{"compound": "a free-standing (110) film of 8 cation layers cut from monoclinic (P21/c) Hf0.5Zr0.5O2", "system": "Hf and Zr in alternate planes, with 5 H2O taken up on each face per 38 Å² cell", "method": "r2SCAN+rVV10", "remark": "not checked against measurements; some molecules are loosely bound and turn easily; sensitive to the arrangement of H; the k-mesh can miss a band edge", "ionisation energy (face with the higher vacuum level) [eV]": 6.87, "ionisation energy (face with the lower vacuum level) [eV]": 6.63, "electron affinity (face with the higher vacuum level) [eV]": 2.36, "electron affinity (face with the lower vacuum level) [eV]": 2.12, "calculated band gap (counting any surface states) [eV]": 4.51}
{"compound": "unsupported 12-cation-layer ZrO2 (101) slab cleaved from the centrosymmetric orthorhombic Pbcn phase", "system": "hkl relative to a 5.0 Å × 5.6 Å × 5.2 Å cell, unpassivated", "method": "r2SCAN+rVV10", "remark": "not checked against measurements; the Pbcn crystal isn't quite a minimum; the film left that phase as it relaxed, and what it became depends on the search; the k-mesh can miss a band edge", "ionisation energy (mean of both faces) [eV]": 6.64, "electron affinity (mean of both faces) [eV]": 2.29, "calculated band gap (counting any surface states) [eV]": 4.35}
{"compound": "Pbcn SnO2 (110) slab model (α-PbO2 prototype, 5 cation layers, no substrate)", "system": "hkl relative to a 4.7 Å × 5.7 Å × 5.2 Å cell, unpassivated", "method": "one-shot HSE06 on r2SCAN+rVV10 orbitals and geometries", "remark": "not checked against measurements; the k-mesh can miss a band edge", "ionisation energy (mean of both faces) [eV]": 8.31}
{"compound": "free-standing (112)-oriented anatase TiO2 film (I41/amd, 6 cation layers thick)", "system": "3 HF adsorbed on each surface per 29 Å² cell", "method": "one-shot HSE06 on r2SCAN+rVV10 orbitals and geometries", "remark": "not checked against measurements; some molecules are loosely bound and turn easily; sensitive to the arrangement of H; the k-mesh can miss a band edge", "ionisation energy (mean of both faces) [eV]": 8.82}
{"compound": "slab model of the orthorhombic Pca21 HfO2 (101) surface (free-standing, 4 cation layers)", "system": "3 adsorbed H2O per face in a 36 Å² cell, negative face given 1 H⁺ taken from the positive face, polar direction c", "method": "HSE06 on r2SCAN+rVV10 geometries", "remark": "not checked against measurements; sensitive to the arrangement of H; the k-mesh can miss a band edge", "ionisation energy (polarization's positive face) [eV]": 7.66, "ionisation energy (polarization's negative face) [eV]": 6.40, "electron affinity (polarization's positive face) [eV]": 2.13, "electron affinity (polarization's negative face) [eV]": 0.87, "calculated band gap (counting any surface states) [eV]": 5.53}
{"compound": "free-standing fluorite-type CeO2 (Fm-3m) nanosheet with (110) faces and 8 cation layers", "system": "4 H2O adsorbed on each surface per 42 Å² cell", "method": "r2SCAN+rVV10", "remark": "not checked against measurements; sensitive to the arrangement of H; the k-mesh can miss a band edge", "ionisation energy (mean of both faces) [eV]": 6.65, "electron affinity (mean of both faces) [eV]": 4.47, "calculated band gap (counting any surface states) [eV]": 2.18}
{"compound": "a free-standing (100) film of 6 cation layers cut from β (C2/m) Ga2O3", "system": "indexed on a 12.2 × 3.0 × 5.8 Å cell, 2×1 cell, with 1 × (O added as a peroxide) on each face per 35 Å² cell", "method": "one-shot HSE06 on r2SCAN+rVV10 orbitals and geometries", "remark": "this method missed its lab check; the k-mesh can miss a band edge", "ionisation energy (from the bulk band edge, mean of both faces) [eV]": 8.80}
{"compound": "12-cation-layer free-standing (100) slab of NaCl-type GaN (Fm-3m)", "system": "clean surface", "method": "one-shot HSE06 on r2SCAN+rVV10 orbitals and geometries", "remark": "not checked against measurements; the k-mesh can miss a band edge", "ionisation energy (mean of both faces) [eV]": 5.28, "electron affinity (mean of both faces) [eV]": 4.01, "calculated band gap (counting any surface states) [eV]": 1.27}
{"compound": "slab model of the orthorhombic Pca21 HfO2 (100) surface (free-standing, 6 cation layers)", "system": "polar axis c, 1×2 cell, bare, doped with 2 Y for Hf and 1 O vacancy per 51 Å² cell, dopants in the middle layers", "method": "r2SCAN+rVV10", "remark": "not checked against measurements; the doped film is only metastable; the k-mesh can miss a band edge", "ionisation energy (face with the higher vacuum level) [eV]": 7.67, "ionisation energy (face with the lower vacuum level) [eV]": 7.24, "electron affinity (face with the higher vacuum level) [eV]": 3.83, "electron affinity (face with the lower vacuum level) [eV]": 3.40, "calculated band gap (counting any surface states) [eV]": 3.84}
{"compound": "free-standing (100) film of 3 cation layers cut from body-centred tetragonal (P42/mnm) AlN", "system": "hkl relative to a 5.3 Å × 5.3 Å × 3.1 Å cell, unpassivated", "method": "HSE06 on r2SCAN+rVV10 geometries", "remark": "not checked against measurements; the k-mesh can miss a band edge", "ionisation energy (mean of both faces) [eV]": 6.24, "electron affinity (mean of both faces) [eV]": 1.92, "calculated band gap (counting any surface states) [eV]": 4.32}
{"compound": "unsupported (101) nanosheet comprising 6 cationic layers of t-HfO2 (P42/nmc)", "system": "indexed using lattice constants 3.6 × 3.6 × 5.2 Å, uncoated, 1 V_O and 1 Hf-site Mg per lateral cell of 45 Å², dopants confined to the second cation plane from the top", "method": "r2SCAN+rVV10", "remark": "not checked against measurements; the doped film is only metastable; the k-mesh can miss a band edge", "ionisation energy (face near the dopants) [eV]": 6.48, "ionisation energy (far face) [eV]": 7.16, "electron affinity (face near the dopants) [eV]": 2.45, "electron affinity (far face) [eV]": 3.14, "calculated band gap (counting any surface states) [eV]": 4.03}
{"compound": "slab model of the orthorhombic Pca21 HfO2 (001) surface (free-standing, 6 cation layers)", "system": "P ∥ c, 1×2 supercell of area 52 Å², 2 OH⁻/H⁺ adsorbate pairs on the +/− polar faces, 2 Al on Hf sites plus 1 V_O, dopants in the first cation layer at the − face", "method": "one-shot HSE06 on r2SCAN+rVV10 orbitals and geometries", "remark": "not checked against measurements; sensitive to the arrangement of H; the k-mesh can miss a band edge", "ionisation energy (polarization's positive face) [eV]": 7.65, "ionisation energy (polarization's negative face) [eV]": 6.86, "electron affinity (polarization's positive face) [eV]": 2.09, "electron affinity (polarization's negative face) [eV]": 1.31, "calculated band gap (counting any surface states) [eV]": 5.56}